DFT results

1. Ga7NP3Sb3 [R3m], on the lattice of Ga7NP3As3: r²SCAN+SOC DOS near E_F (about ±0.4 eV) 0.102 states/eV per atom
2. Ge2C [I-4m2]: WC DOS near E_F (about ±0.4 eV) 0.082 states/eV per atom
3. Y2ZrC2N [C2/m]: r²SCAN DOS near E_F (about ±0.4 eV) 0.409 states/eV per atom, maximum phonon frequency at Γ (simulation cell) 586.2 cm^-1, mixing energy relative to Y2ZrN3 and Y2ZrC3 in the P-3m1 structure -5.187 meV/atom
4. SrAu2AgZn2 [C2/m]: r²SCAN DOS near E_F (about ±0.4 eV) 0.348 states/eV per atom
5. Ca2Ir2Ag [Immm]: rev-vdW-DF2 DOS near E_F (about ±0.4 eV) 0.569 states/eV per atom
6. CaLaPdZn2 [C2]: HSE DOS near E_F (about ±0.4 eV) 0.520 states/eV per atom, maximum phonon frequency at Γ (simulation cell) 223.8 cm^-1, mixing energy relative to Ca2PdZn2 and La2PdZn2 in the Immm structure 7.140 meV/atom
7. Sc3SiC [Pm-3m]: HSE DOS near E_F (about ±0.4 eV) 0.373 states/eV per atom, maximum phonon frequency at Γ (simulation cell) 605.1 cm^-1
8. TaAl2 [P4/mmm]: r²SCAN-L DOS near E_F (about ±0.4 eV) 0.598 states/eV per atom